First-principles data

GeTe$_3$I$_2$ (#166); r2SCAN meta-GGA; electron effective mass 0.25 mₑ
GaIn$_2$PS$_2$ (#156); r²SCAN+rVV10; electron effective mass 0.16 mₑ